DFT results

Task: estimate the r2SCAN result for an O atom (neighbours Ga at 1.81 Å (which has 4 O), Ga at 1.85 Å (4 O), Zn at 2.13 Å (4 O), In at 2.35 Å (6 O); 3.1 Å from the defect) at an O vacancy (charge +2; the missing O was bonded to 1 In, 1 Ga and 2 Zn; nearest metals Zn at 2.3 Å, Zn at 2.3 Å, Ga at 2.9 Å, Ga at 3.2 Å and In at 3.7 Å) in amorphous In-Ga-Zn oxide (In:Ga:Zn = 4:2:3) (remark: such values missed their lab check; a learned potential made the glass; includes a lasting rearrangement of the glass).
Answer: ¹⁷O quadrupole coupling C_Q (eQV_zz/h) -3.38 MHz and ηQ 0.17

Task: estimate the r2SCAN with semicore states result for an O atom (bonded to 2 In and 1 Ga at 1.80 to 2.15 Å) in amorphous oxide of In and Ga in the atomic ratio 3:1 (quenched structure 3, no defects) (remark: such values missed their lab check; a learned potential made the glass).
Answer: ¹⁷O quadrupole coupling C_Q (eQV_zz/h) 5.52 MHz

Q: What does r2SCAN with semicore states give for an O atom (bonded to 3 In and 1 Zn at 1.98 to 2.24 Å) in amorphous In-Ga-Zn oxide (In:Ga:Zn = 3:1:2) (defect-free, quenched sample 2) (remark: such values missed their lab check; a learned potential made the glass)?
A: The ¹⁷O quadrupole coupling C_Q (eQV_zz/h) is 2.31 MHz.

Q: What does r2SCAN give for an O atom (bonded to 2 In and 1 Zn; 3.68 Å from the defect) at interstitial H (charge +1; as a hydroxyl; nearest metals Zn at 2.4 Å, Zn at 2.5 Å, In at 2.6 Å, In at 2.7 Å and In at 2.9 Å) in amorphous oxide of In and Zn in the atomic ratio 2:1 (remark: such values missed their lab check; a learned potential made the glass)?
A: The ¹⁷O quadrupole coupling C_Q (eQV_zz/h) is 4.74 MHz and the ηQ is 0.85.

Task: estimate the r2SCAN result for an O atom (bonded to 1 Ga and 2 Zn; 3.22 Å from the defect) at an O vacancy (charge +2; the missing O was bonded to 1 In and 2 Ga; nearest metals Ga at 2.2 Å, In at 2.5 Å, Ga at 2.7 Å, Ga at 3.2 Å and In at 3.7 Å) in non-crystalline InGaZnO4 formed by cooling at 3 kelvin per picosecond (remark: such values missed their lab check; a learned potential made the glass; includes a lasting rearrangement of the glass).
Answer: ¹⁷O quadrupole coupling C_Q (eQV_zz/h) 3.40 MHz and ηQ 0.79

Q: What does LAK on r2SCAN geometries give for an O atom (bonded to 2 In and 1 Ga; 3.46 Å from the defect) at an O vacancy holding one H (charge -1; as H on metal; the missing O was bonded to 3 In and 1 Ga; nearest metals Ga at 1.7 Å, In at 1.8 Å, In at 2.5 Å, Ga at 3.6 Å and Ga at 3.7 Å) in amorphous oxide of In and Ga in the atomic ratio 1:1 (remark: such values missed their lab check; a learned potential made the glass; metals trap two of the electrons, and in HSE06 such forms are almost never as stable as charge +1)?
A: The ¹⁷O quadrupole coupling C_Q (eQV_zz/h) is 4.98 MHz.

Task: estimate the r2SCAN with semicore states result for an O atom (bonded to 3 Ga at 1.83 to 1.96 Å) in Ga2O3 in the amorphous state (quenched structure 3, no defects) (remark: such values missed their lab check; a learned potential made the glass).
Answer: ¹⁷O quadrupole coupling C_Q (eQV_zz/h) 5.72 MHz

Q: What does LAK on r2SCAN geometries give for an O atom (bonded to 2 In and 2 Zn; 3.24 Å from the defect) at interstitial H (charge +1; as a hydroxyl; nearest metals Zn at 2.3 Å, Zn at 2.5 Å, Ga at 2.5 Å, In at 2.9 Å and Ga at 3.0 Å) in In-Ga-Zn oxide (amorphous, 1:1:2 metal atomic ratio) (remark: such values missed their lab check; a learned potential made the glass; the sign means little, as η is near 1)?
A: The ¹⁷O quadrupole coupling C_Q (eQV_zz/h) is 1.52 MHz.

Q: What does LAK on r2SCAN geometries give for an O atom (bonded to 3 Ga; 2.77 Å from the defect) at interstitial H (charge -1; as a hydroxyl; nearest metals Ga at 2.4 Å, Ga at 2.6 Å, Ga at 2.6 Å, Ga at 2.8 Å and Zn at 2.8 Å) in amorphous Ga-Zn oxide (Ga:Zn = 5:1) (remark: such values missed their lab check; a learned potential made the glass; it may ionize in a larger cell; metals trap two of the electrons, and in HSE06 such forms are almost never as stable as charge +1; includes a lasting rearrangement of the glass; the sign means little, as η is near 1)?
A: The ¹⁷O quadrupole coupling C_Q (eQV_zz/h) is 3.55 MHz.

Task: estimate the LAK on r2SCAN geometries result for an O atom (bonded to 3 In and 1 Zn; 2.82 Å from the defect) at an O vacancy holding one H (charge +1; as H on metal; the missing O was bonded to 1 In and 3 Zn; nearest metals Zn at 1.7 Å, In at 2.2 Å, Zn at 2.4 Å, Zn at 2.5 Å and In at 3.3 Å) in amorphous oxide of In and Zn in the atomic ratio 1:1 (remark: such values missed their lab check; a learned potential made the glass).
Answer: ¹⁷O quadrupole coupling C_Q (eQV_zz/h) 2.25 MHz

Q: What does r2SCAN give for an O atom (bonded to 1 In and 3 Zn; 3.08 Å from the defect) at an O vacancy holding one H (charge -1; as H on metal; the missing O was bonded to 4 Zn; nearest metals Zn at 1.8 Å, Zn at 1.9 Å, Zn at 2.1 Å, Zn at 2.7 Å and Zn at 3.1 Å) in amorphous oxide of In and Zn in the atomic ratio 1:5 (remark: such values missed their lab check; a learned potential made the glass; it may ionize in a larger cell; metals trap two of the electrons, and in HSE06 such forms are almost never as stable as charge +1)?
A: The ¹⁷O quadrupole coupling C_Q (eQV_zz/h) is 5.71 MHz and the ηQ is 0.22.

Task: estimate the r2SCAN with semicore states result for an O atom (bonded to 2 Ga and 1 Zn at 1.84 to 2.01 Å) in In-Ga-Zn oxide (amorphous, 1:3:2 metal atomic ratio) (quenched structure 1, no defects) (remark: such values missed their lab check; a learned potential made the glass).
Answer: ¹⁷O quadrupole coupling C_Q (eQV_zz/h) 6.25 MHz

Task: estimate the r2SCAN with semicore states result for an O atom (bonded to 3 Ga at 1.83 to 1.97 Å) in amorphous oxide of In and Ga in the atomic ratio 1:5 (quenched structure 1, no defects) (remark: such values missed their lab check; a learned potential made the glass).
Answer: ¹⁷O quadrupole coupling C_Q (eQV_zz/h) 5.52 MHz

Task: estimate the LAK on r2SCAN geometries result for an O atom (bonded to 3 In and 1 Ga at 1.89 to 2.23 Å) in In-Ga-Zn oxide (amorphous, 4:1:1 metal atomic ratio) (quenched structure 3, no defects) (remark: such values missed their lab check; a learned potential made the glass).
Answer: ¹⁷O quadrupole coupling C_Q (eQV_zz/h) -1.89 MHz

Q: What does LAK on r2SCAN geometries give for an O atom (bonded to 2 Ga and 1 Zn; 2.96 Å from the defect) (the lower in coupling of 2 such) at an O vacancy holding one H (charge +1; as H on metal; the missing O was bonded to 1 Ga and 3 Zn; nearest metals Zn at 1.7 Å, Zn at 1.8 Å, Zn at 2.6 Å, Ga at 3.2 Å and Ga at 3.2 Å) in amorphous Ga-Zn oxide (Ga:Zn = 1:1) (remark: such values missed their lab check; a learned potential made the glass; includes a lasting rearrangement of the glass; the sign means little, as η is near 1)?
A: The ¹⁷O quadrupole coupling C_Q (eQV_zz/h) is -4.93 MHz.

Q: What does r2SCAN with semicore states give for an O atom (bonded to 2 In and 1 Ga at 1.80 to 2.08 Å) in amorphous In-Ga oxide (In:Ga = 2:1) (defect-free, quenched sample 1) (remark: such values missed their lab check; a learned potential made the glass)?
A: The ¹⁷O quadrupole coupling C_Q (eQV_zz/h) is 4.55 MHz.

Task: estimate the HSE06 on r2SCAN geometries result for an O atom (bonded to 1 Ga and 3 Zn; 2.71 Å from the defect) at an O vacancy holding two H (charge +2; as one H on metal and a hydroxyl; the missing O was bonded to 1 In, 1 Ga and 2 Zn; nearest metals Zn at 1.8 Å, Zn at 2.0 Å, Ga at 2.2 Å, In at 2.9 Å and Zn at 3.3 Å) in amorphous In-Ga-Zn oxide (In:Ga:Zn = 2:1:2) (remark: such values missed their lab check; a learned potential made the glass).
Answer: ¹⁷O quadrupole coupling C_Q (eQV_zz/h) -3.86 MHz

Q: What does LAK on r2SCAN geometries give for an O atom (bonded to 1 In and 3 Zn; 3.63 Å from the defect) at an O vacancy (charge +2; the missing O was bonded to 2 In and 2 Zn; nearest metals In at 2.5 Å, Zn at 2.6 Å, Zn at 2.6 Å, Zn at 2.6 Å and In at 2.7 Å) in In-Ga-Zn oxide (amorphous, 5:1:6 metal atomic ratio) (remark: such values missed their lab check; a learned potential made the glass)?
A: The ¹⁷O quadrupole coupling C_Q (eQV_zz/h) is -2.73 MHz.

Q: What does LAK on r2SCAN geometries give for an O atom (neighbours Ga at 1.79 Å (which has 4 O), Zn at 2.02 Å (4 O), In at 2.14 Å (5 O); H at 2.22 Å; 2.22 Å from the defect) at interstitial H (charge -1; as H on metal; nearest metals Ga at 1.5 Å, Zn at 1.7 Å, Ga at 2.9 Å, Ga at 3.3 Å and Ga at 3.4 Å) in In-Ga-Zn oxide (amorphous, 1:4:1 metal atomic ratio) (remark: such values missed their lab check; a learned potential made the glass; usually not the lowest form at this charge)?
A: The ¹⁷O quadrupole coupling C_Q (eQV_zz/h) is 5.25 MHz and the ηQ is 0.38.

Task: estimate the HSE06 on r2SCAN geometries result for an O atom (bonded to 2 In, 1 Ga and 1 Zn at 1.88 to 2.29 Å) in amorphous In-Ga-Zn oxide (In:Ga:Zn = 2:1:1) (defect-free, quenched sample 2) (remark: such values missed their lab check; a learned potential made the glass).
Answer: ¹⁷O quadrupole coupling C_Q (eQV_zz/h) 3.00 MHz

Task: estimate the r2SCAN result for an O atom (neighbours In at 2.13 Å (which has 4 O), In at 2.25 Å (5 O), In at 2.27 Å (5 O), In at 2.39 Å (6 O), In at 2.63 Å (4 O); 3.08 Å from the defect) at an O vacancy holding one H (charge -1; as H on metal; the missing O was bonded to 2 In and 1 Zn; nearest metals In at 2.0 Å, Zn at 2.3 Å, In at 2.5 Å, Ga at 2.8 Å and Ga at 3.4 Å) in In-Ga-Zn oxide (amorphous, 3:2:1 metal atomic ratio) (remark: such values missed their lab check; a learned potential made the glass; it may ionize in a larger cell; metals trap two of the electrons, and in HSE06 such forms are almost never as stable as charge +1; the sign means little, as η is near 1).
Answer: ¹⁷O quadrupole coupling C_Q (eQV_zz/h) -2.95 MHz and ηQ 0.93

Task: estimate the r2SCAN result for an O atom (bonded to 2 In and 1 Ga; 2.54 Å from the defect) at an O vacancy holding one H (charge -1; as H on metal; the missing O was bonded to 3 Ga; nearest metals Ga at 1.4 Å, Zn at 2.0 Å, Ga at 2.3 Å, Zn at 3.0 Å and Ga at 3.2 Å) in In-Ga-Zn oxide (amorphous, 1:2:1 metal atomic ratio) (remark: such values missed their lab check; a learned potential made the glass; metals trap two of the electrons, and in HSE06 such forms are almost never as stable as charge +1).
Answer: ¹⁷O quadrupole coupling C_Q (eQV_zz/h) 5.37 MHz and ηQ 0.56

Q: What does HSE06 on r2SCAN geometries give for an O atom (bonded to 3 Ga; 3.21 Å from the defect) at interstitial H (charge -1; as a hydroxyl; nearest metals Ga at 2.5 Å, Ga at 2.7 Å, In at 2.8 Å, In at 3.0 Å and Ga at 3.2 Å) in In-Ga-Zn oxide (amorphous, 2:3:1 metal atomic ratio) (remark: such values missed their lab check; a learned potential made the glass; it may ionize in a larger cell; metals trap two of the electrons, and in HSE06 such forms are almost never as stable as charge +1)?
A: The ¹⁷O quadrupole coupling C_Q (eQV_zz/h) is 6.10 MHz.

Task: estimate the LAK on r2SCAN geometries result for an O atom (bonded to 3 In and 1 Zn; 3.53 Å from the defect) at an O vacancy holding two H (charge 0; as two H on metals; the missing O was bonded to 4 In and 1 Zn; nearest metals Zn at 1.7 Å, In at 2.4 Å, In at 2.6 Å, In at 2.7 Å and In at 2.7 Å) in amorphous oxide of In and Zn in the atomic ratio 5:1 (remark: such values missed their lab check; a learned potential made the glass).
Answer: ¹⁷O quadrupole coupling C_Q (eQV_zz/h) -1.59 MHz